Simulation summary

Task: estimate the transition-state theory on rev-vdW-DF2//r2SCAN+rVV10 result for the etch step (*O)3Si(NH2) + HF(g) → (*O)3SiF + NH3(g) (HF replacing NH2, with a neighbouring group of the surface as the proton's relay) on α-cristobalite SiO₂(101) surface with 4.9 NH₂ groups per nm² (in-plane cell area of 1.63 nm²) (remark: r2SCAN+rVV10 missed its lab check on barriers; the surface is metastable, as it has a lower form).
Answer: log10 of the rate of crossing the barrier in s⁻¹ (from the gas at 1 Torr, per free site, 25 °C) -7.5, log10 of the rate of crossing the barrier in s⁻¹ (from the gas at 1 Torr, per free site, 250 °C) -3.8, log10 of the rate of crossing the barrier in s⁻¹ (from the gas at 1 Torr, per free site, 600 °C) -1.9, log10 of the rate constant of crossing the barrier in s⁻¹ (from the adsorbed state, 25 °C) -7.4, log10 of the rate constant of crossing the barrier in s⁻¹ (from the adsorbed state, 250 °C) 0.7 and log10 of the rate constant of crossing the barrier in s⁻¹ (from the adsorbed state, 600 °C) 5.0

Q: What does transition-state theory on rev-vdW-DF2//r2SCAN+rVV10 give for the reaction Si2Cl6(g) → Si2Cl5* + Cl* (dissociative adsorption; the two halves go to facing atoms of two dimer rows) at whichever two nearby dimer atoms give the lowest path (bare Ge and bare Ge) on adsorbate-free Ge(001)-(2×1) (surface supercell of 2.56 nm²) (remark: r2SCAN+rVV10 missed its lab check on barriers)?
A: The log10 of the rate of crossing the barrier in s⁻¹ (from the gas at 1 Torr, per free site, 300 °C) is 2.7, the log10 of the rate of crossing the barrier in s⁻¹ (from the gas at 1 Torr, per free site, 400 °C) is 2.3, the log10 of the rate of crossing the barrier in s⁻¹ (from the gas at 1 Torr, per free site, 500 °C) is 2.1, the log10 of the rate constant of crossing the barrier in s⁻¹ (from the start of the path, 300 °C) is 11.1, the log10 of the rate constant of crossing the barrier in s⁻¹ (from the start of the path, 400 °C) is 11.3 and the log10 of the rate constant of crossing the barrier in s⁻¹ (from the start of the path, 500 °C) is 11.4.

Q: What does transition-state theory on rev-vdW-DF2//r2SCAN+rVV10 give for the etch step Cl2(g) → Cl (held as an anion, near the surface but with no covalent bond to it) + Cl (on the site's own Si and its neighbour Si), with the surface's Si-Si parted (the first reaction of Cl2 near the Si-Ge back bond of (*Ge)(*Si)(*SiCl)SiCl; Ge in place of one of the site's Si neighbours) on Si(100)(2×1) with two Cl atoms per dimer (one on each Si) (in-plane cell area of 1.18 nm²) (remark: r2SCAN+rVV10 missed its lab check on barriers; another bond may react more easily)?
A: The log10 of the rate of crossing the barrier in s⁻¹ (from the gas at 1 Torr, per free site, 25 °C) is -4.0, the log10 of the rate of crossing the barrier in s⁻¹ (from the gas at 1 Torr, per free site, 250 °C) is -1.2, the log10 of the rate of crossing the barrier in s⁻¹ (from the gas at 1 Torr, per free site, 600 °C) is 0.4, the log10 of the rate constant of crossing the barrier in s⁻¹ (from the adsorbed state, 25 °C) is 3.0 and the log10 of the rate constant of crossing the barrier in s⁻¹ (from the adsorbed state, 250 °C) is 6.8.